r2SCAN with HSE06 band edges predicts that P on Nb's site in ferroelectric LiNbO3 (R3c) (remark: further charges may be stable) has a zero phonon line (electron capture at charge +2) of 3.00 eV, a relaxation energy (electron capture at charge +2) of 2.32 eV, a mean phonon energy (electron capture at charge +2) of 26 meV, a lower bound on the Huang Rhys factor (electron capture at charge +2) of 88.0 and a classical barrier to nonradiative capture (electron capture at charge +2) of 0.05 eV.